DFT results

PET-OMat-S (machine-learned potential) gives SrFe2Ga5 (Immm) an E_f of -0.2 eV per atom.
r²SCAN+rVV10 predicts that CeNiMg (P-62m) has an E_f of -0.1 eV per atom.
HSE06 hybrid DFT predicts that MgCd2Zn2O5 (Cm) has an E_f of -1.5 eV per atom.
SCAN predicts that Pt2Ni3IrAl6 (Amm2) (remark: doubtful: it includes the strain energy of another functional's geometry) has an E_f of -1.0 eV per atom.
MACE-MPA-0+D3(BJ) (machine-learned potential) predicts that ordered Hg0.2Mg0.8Se0.4Te0.6 (R3m) has an E_f of -0.8 eV per atom.
r²SCAN+rVV10 predicts that La3AgO6 (P2/m) (remark: doubtful: it includes the strain energy of another functional's geometry) has an E_f of -3.0 eV per atom.
HSE06 hybrid DFT gives MgSnPSb (I212121) an E_f of -0.3 eV per atom.
DFT-LDA predicts that HfRuGe (Pnma) (remark: doubtful: it includes the strain energy of another functional's geometry) has an E_f of -0.7 eV per atom.
DFT (PBEsol) gives W5Ta (P4/mmm) an E_f of -0.1 eV per atom.
r2SCAN meta-GGA predicts that La3ZrIr2Rh2 (P4mm) has an E_f of -0.7 eV per atom.
rev-vdW-DF2 gives Ti5S4Se6 (C2/m) an E_f of -1.3 eV per atom.
r2SCAN meta-GGA gives ordered Hf0.5Ti0.5Zr2Si2 (P4/m) an E_f of -0.9 eV per atom.